crystal  space group  method  result
Ba2PdZnAl6  R-3m  r2SCAN meta-GGA  bulk modulus 59 GPa
NaNpSn2I8  P2/m  r2SCAN+U  field gradient Vzz (Na) 0.44 ×10²¹ V/m²; field gradient's asymmetry (Na) 0.03; quadrupole coupling size (Na) 1.11 MHz; highest NQR line (Na) 0.555 MHz; field gradient Vzz (Sn) 3.39 ×10²¹ V/m²; field gradient's asymmetry (Sn) 0.73
HfZr2Pd4As4  Pm  r2SCAN meta-GGA  shear modulus 55.7 GPa; Young's modulus 147 GPa; Poisson ratio 0.32; density 9.03 g/cm³; hydrostatic bulk modulus 133 GPa; universal anisotropy index 0.21
Au6Ge2Sb  C2/m  r2SCAN meta-GGA  volume 19.9 Å³ per atom
C14H10N2O6V  P-1  r2SCAN+rVV10  electrons per atom (filled shells, N 2p) 3.4; band centre from the valence band top (filled shells, N 2p) -5.17 eV; electrons per atom (filled shells, H 1s) 0.6; band centre from the valence band top (filled shells, H 1s) -6.77 eV; electrons per atom (filled shells, V 3d) 3.1; band centre from the valence band top (filled shells, V 3d) -3.11 eV
YbCu2Ge2  I4/mmm  r2SCAN meta-GGA  interband ε2 (3 eV) 11; interband ε2 (5 eV) 8.7
La2RhPdP2O2  P-4m2  r2SCAN meta-GGA  absorption of a small sphere in water (400 to 700 nm) 14 μm²/μm³; absorption of a small sphere in water (700 to 1350 nm) 14 μm²/μm³
BaRh2Sn2  Fddd  r2SCAN meta-GGA  calculated band gap 0.00 eV